{"compound": "Ca₇OSi₃", "space_group": "Cmcm, no. 63", "method": "r2SCAN", "shear modulus [GPa]": 25, "Young's modulus [GPa]": 64}
{"compound": "Sn3WO6", "space_group": "C2/m", "method": "HSE06", "volume [Å³/atom]": 17.5}
{"compound": "CuLi₂Sb", "space_group": "F4̄3m, no. 216", "method": "HSE06", "calculated least direct gap [eV]": 1.86}
{"compound": "Ni7Be", "space_group": "Fm-3m", "method": "r2SCAN", "calculated band gap [eV]": 0.00}